## InGaZnO4 in a low-density amorphous state at 5.24 g/cm³, mean spectrum of 8 random O atoms, defect-free, melt-quenched sample 2, broadened by 1 eV, energy scale aligned to the experimental peak of ZnO
r²SCAN with a full core hole results
remark: not checked against measurements; a learned potential made the glass
peak cross-section of the O K-edge absorption (the only peak): 1.14 Mb